compound & case & functional & remark & relative energy of the initial configuration (zero: neutral passivated defect alone + gaseous H$_2$O) [eV] & ΔE$_{TS}$ relative to a lone neutral passivated DB and H$_2$O gas [eV] & product-state energy referenced to the isolated neutral passivated defect and gaseous H$_2$O [eV] \\
\hline
three-coordinated Si defect (2 × Si, 1 × O neighbors) near the interface of Si(001) with SiO$_2$ & 1.2 Å into the Si from interface 1, total charge 0, reaction: Si-Cl + H2O → Si-OH + HCl & HSE06 & one path at one site in one model; an end point may not be fully relaxed; not checked against measurements & -0.34 & 0.95 & 0.83 \\